Calculated properties

Q: What does GFN1-xTB (tight binding) give for ZrMoS₄ (P-6m2, hexagonal) (remark: doubtful: it relaxed to a cell whose proportions differ from the given one's by over 8%)?
A: The polycrystalline shear modulus in the Voigt-Reuss-Hill approximation is 20.30 GPa, the E_Hill is 54.04 GPa, the single-crystal elastic constant C11 is 128.2 GPa, the single-crystal elastic constant C12 is 54.90 GPa and the single-crystal elastic constant C13 is 17.01 GPa.

Task: estimate the r2SCAN+rVV10 result for NiZrF6 (Fm-3m).
Answer: polycrystalline shear modulus in the Voigt-Reuss-Hill approximation 39.71 GPa, E_Hill 104.8 GPa, single-crystal elastic constant C11 231.4 GPa, single-crystal elastic constant C12 29.18 GPa, single-crystal elastic constant C44 18.70 GPa and largest atomic spin magnetic moment 1.742 μB

Task: estimate the SevenNet-0 (machine-learned potential) result for ordered Cd₀.₅Hg₀.₅Te (P3m1, trigonal).
Answer: polycrystalline shear modulus in the Voigt-Reuss-Hill approximation 9.49 GPa, E_Hill 26.05 GPa, single-crystal elastic constant C11 46.55 GPa, single-crystal elastic constant C12 29.93 GPa, single-crystal elastic constant C13 24.28 GPa and single-crystal elastic constant C33 56.57 GPa

Task: estimate the LDA result for CsF (P6₃/mmc, hexagonal).
Answer: polycrystalline shear modulus in the Voigt-Reuss-Hill approximation 4.53 GPa, E_Hill 12.83 GPa, ΔE relative to the B1 phase 54.65 meV/atom and Voigt-Reuss-Hill Poisson ratio ν_VRH 0.417
Experiment gives CsF (NaCl structure, Fm-3m) a shear modulus of 9.61 GPa (polycrystal, 298 K, Voigt-Reuss-Hill average of single-crystal constants, from single-crystal elastic constants), a Young's modulus of 25.41 GPa (polycrystal, 298 K, Voigt-Reuss-Hill average of single-crystal constants, from single-crystal elastic constants) and a Poisson's ratio of 0.323 (polycrystal, 298 K, Voigt-Reuss-Hill average of single-crystal constants, from single-crystal elastic constants).

Task: estimate the PBEsol result for beta-HgS (F-43m, cubic).
Answer: polycrystalline shear modulus in the Voigt-Reuss-Hill approximation 15.87 GPa, E_Hill 43.77 GPa, single-crystal elastic constant C11 71.09 GPa, single-crystal elastic constant C12 54.68 GPa, single-crystal elastic constant C44 24.64 GPa and Voigt-Reuss-Hill Poisson ratio ν_VRH 0.379
In experiments on it, the C11 is 81.3 GPa (cubic), the C12 is 62.2 GPa (β, 300 K) and the C44 is 26.4 GPa (β, 300 K).

Q: What does PET-OMAD-S (machine-learned potential) give for Li₂CrO₄ (Cmcm, orthorhombic)?
A: The polycrystalline shear modulus in the Voigt-Reuss-Hill approximation is 24.86 GPa, the E_Hill is 64.63 GPa, the Voigt-Reuss-Hill Poisson ratio ν_VRH is 0.300, the polycrystalline longitudinal sound velocity is 5.479 km s⁻¹, the transverse elastic wave velocity in the polycrystal is 2.929 km s⁻¹ and the Debye temperature from elastic wave velocities is 442.9 K.

Q: What does GFN1-xTB (tight binding) give for W2MoSnS8 (P-6m2) (remark: doubtful: it relaxed to a cell whose proportions differ from the given one's by over 8%)?
A: The polycrystalline shear modulus in the Voigt-Reuss-Hill approximation is 26.76 GPa, the E_Hill is 71.00 GPa, the single-crystal elastic constant C11 is 192.5 GPa, the single-crystal elastic constant C12 is 47.79 GPa and the single-crystal elastic constant C13 is 19.40 GPa.

Q: What does MACE-MPA-0 (machine-learned potential) give for FeMnCuNi (Pmmm, orthorhombic) (remark: not the ground state)?
A: The polycrystalline shear modulus in the Voigt-Reuss-Hill approximation is 76.55 GPa, the E_Hill is 196.4 GPa, the Voigt-Reuss-Hill Poisson ratio ν_VRH is 0.283, the polycrystalline longitudinal sound velocity is 5.612 km s⁻¹, the transverse elastic wave velocity in the polycrystal is 3.087 km s⁻¹ and the Debye temperature from elastic wave velocities is 446.9 K.